DFT results

| Crystal | Space group | System | Functional | Remark | Substitution energy [eV] |
|---|---|---|---|---|---|
| CdSiN2 | Pna21 | P substituting for N (site 2 of 2), 1 in 16 | DFT-HSE06 | doubtful: it includes the strain energy of another functional's geometry | 2.07 |
| Y4GaTeSe2 | P2/m | Sn substituting for Ga, 1 in 4 | r2SCAN+rVV10 | - | -0.33 |
| A15 Mo3Ge | - | point defect Bi_Mo, 1 in 24 | DFT-r2SCAN | - | 4.57 |
| CaMg4Rh | Pmma | Ag substituting for Mg (6-fold site), 1 in 16 | DFT-HSE06 | - | 0.10 |
| InAl₂BP₄ | Amm2 | zinc on the boron site, 1 in every 4 substituted | DFT-r2SCAN | - | -1.49 |
| MoSnO4 | I41md | point defect W_Mo, 1 in 4 | DFT-HSE06 | not the ground state; doubtful: it includes the strain energy of another functional's geometry | -0.02 |
| Zn5Ba | Cmcm | point defect La_Ba, 1 in 4 | DFT-PBEsol | - | -0.30 |
| Ti5C4N | R-3m | point defect Cl_C (site 2 of 2), 1 in 16 | DFT-HSE06 | - | 1.71 |